Computed values

Zn₂MgS₂Se [Cm, no. 8]
functional: HISS
calculated largest Eg near the Fermi energy: 3.718 eV
calculated gap between the highest occupied and lowest unoccupied levels: 3.718 eV